Simulation summary

[PBE] MgO in R-3m, under -2.4% of biaxial strain in the (111) plane: unit-cell parameter a = 2.931 Å, cell length c = 7.415 Å
[PBE] SrMgSnZrO6 in I-4: electron effective mass = 0.38 m_0
[r²SCAN] monoclinic Al₂GeSiO₇ in Cm, Fe substituting for Si, 1 in 4 (remark: doubtful): substitutional energy = 6.50 eV
[MACE-MPA-0 (machine-learned potential)] orthorhombic ZnMgSiO₄ in Imma: GH = 87.67 GPa, E_Hill = 224.0 GPa, highest zone-center phonon frequency of the computed cell = 775.1 cm^-1
[HSE06@PBE] beta-GaSe in P6₃/mmc, sheet, 4 layers: ionization energy = 5.62 eV; vs measured: GaSe (phase not stated): ionisation energy 5.4 eV
[PBE] MgAgAs-type PbAuY(110), 14.3 Å film: near-Fermi-level density of states (DOS, window half-width ≈ 0.2 eV) = 0.388 states/eV per atom
[optB86b-vdW] L12 AgAu₃ (remark: doubtful: it includes the strain energy of another functional's geometry): ΔHf = -0.05 eV/atom
[PBE+D3(BJ)] trigonal ordered Sn₀.₅Si₀.₅C(112̄0) in P3m1, 6.7 Å film (remark: doubtful: it includes the strain energy of another functional's geometry): γ_surf = 1.98 J m⁻²
[rev-vdW-DF2] monoclinic W₂TaSi₆ in C2/m, neutral W vacancy, 27-atom cell: near-Fermi-level density of states (DOS, window half-width ≈ 0.4 eV) = 0.260 states/eV per atom
[PBEsol] rutile-type RuO₂(100), 4.5 Å film: γ_surf = 1.71 J m⁻²
[PBE] hexagonal HgLiNa in P6̄m2, In substituting for Li, 1 in 12: near-Fermi-level density of states (DOS, window half-width ≈ 0.4 eV) = 0.449 states/eV per atom
[PBEsol] rhombohedral FeNi in R3̄m, neutral Ni vacancy, 32-atom cell: mean outward displacement of first-shell atoms from the defect site = -0.023 Å, greatest distance moved by any host atom = 0.039 Å